{"compound": "magnesium aluminium hydride", "system": "lead replacing aluminum in a sheet, on 1 of 8 sublattice sites", "method": "HSE06", "remark": "doubtful", "E_vac − E_VBM [eV]": 4.66}
{"compound": "gamma-lithium aluminium oxide(001) surface", "system": "d_slab = 6.3 Å", "method": "HSE06@PBE", "E_vac − E_VBM [eV]": 7.69}